Calculated properties

Formula	Space group	Theory	Colour CIELAB (L*)	Colour CIELAB (a*)	Colour CIELAB (b*)	Colour CIELAB (C*)
BaSrAuGe3	Fmmm	r2SCAN meta-GGA	73	-1	5	5
Mg2Pd5Bi	I4/mmm	r2SCAN meta-GGA	82	-1	4	4